[r2SCAN on HSE06 geometries] monoclinic hafnium dioxide in P2_1/c, monoclinic, (Ba_Hf + F_O) complex, charge state 0, total spin 1/2, O site with CN = 3 (avg. O–Hf 2.08 Å), point group ≈ C1 (remark: this charge is never the stable one): total spin population on the Ba atoms = 0.02 electrons, total spin population on the F atoms = 0.00 electrons, total spin population on the Hf atoms = -0.03 electrons, total spin population on the O atoms = 1.00 electrons